DFT results

Sb in Pm3̄m, #221, P21/m before relaxation; WC; calculated band gap Eg 0.00 eV [experimental value: Sb (amorphous): band gap = 0.1 eV]
CaH₂GeO₄ in I4̄2d, #122; HSE06@PBE; calculated band gap Eg 6.20 eV
Al₅Co₂MnPtAu in Pm, #6; TPSS; calculated band gap Eg 0.00 eV
2H-WS₂; LDA; calculated band gap Eg 0.82 eV [experimental value: band gap = 1.4 eV (2H, bulk, indirect)]